* hexagonal LaPd5 (P6/mmm, no. 191): r2SCAN Tc assuming an effective Coulomb repulsion μ* of 0.10 3.1 K, Tc assuming an effective Coulomb repulsion μ* of 0.16 1.6 K
* monoclinic Ge3Te2Se (C2/m, no. 12): HSE06 + SOC ni(300 K) 3.2e+15 per cm³, ni(600 K) 4.8e+17 per cm³, ni(900 K) 5.1e+18 per cm³